DFT results

According to DFT-r2SCAN, SrAg2GeS2Se2 [P1] ((010)-plane biaxial strain: -3%, cell clamped out of plane) has a nearest-neighbor distance averaged over all atoms of 2.417 Å and a d_min(S–first shell) of 2.207 Å.
According to DFT-r2SCAN, Lu6O3N2 [C2/m] ((100)-plane biaxial strain: +1.5%, cell clamped out of plane) has a nearest-neighbor distance averaged over all atoms of 2.320 Å, a d_min(Lu–first shell) of 2.303 Å and a longest Lu bond length in the first coordination shell of 2.416 Å.
At the DFT-PBEsol level, Cs2MnF5 [P4/mmm] (+1.5% biaxial strain in the (001) plane, other dimensions held) (remark: not the ground state) shows a nearest-neighbor distance averaged over all atoms of 2.215 Å, a d_min(Mn–first shell) of 1.864 Å and a longest Mn bond length in the first coordination shell of 1.864 Å.
At the DFT-r2SCAN level, caesium hexafluorosilicate [Fm-3m] (at the lattice parameters of Cs2RuF6) shows a nearest-neighbor distance averaged over all atoms of 2.044 Å and a ⟨dNN⟩ (Si site, 6-fold coordination) of 1.706 Å.
According to DFT-r2SCAN, AlB5N6 [P3m1] ((10-10)-plane biaxial strain: -3.6%, cell clamped out of plane) has a nearest-neighbor distance averaged over all atoms of 1.528 Å, a d_min(N–first shell) of 1.482 Å and a longest N bond length in the first coordination shell of 1.608 Å.
According to DFT-PBEsol, Pd3Pt2Ni3 [R3m] (at the lattice parameters of Fe3Pt2Ni3) has a nearest-neighbor distance averaged over all atoms of 2.521 Å and a ⟨dNN⟩ (Pd site, 12-fold coordination) of 2.605 Å.
At the r²SCAN+D3(BJ) level, In2SSe2 [R3m] (on the lattice of Sb2SSe2) shows a nearest-neighbor distance averaged over all atoms of 2.678 Å and a ⟨dNN⟩ (In site, 6-fold coordination) of 2.785 Å.
According to DFT-r2SCAN, Ba4PtSeI2 [P2/m] (at the lattice parameters of Ba4PtSI2) has a nearest-neighbor distance averaged over all atoms of 3.226 Å and a ⟨dNN⟩ (Se site, 6-fold coordination) of 3.250 Å.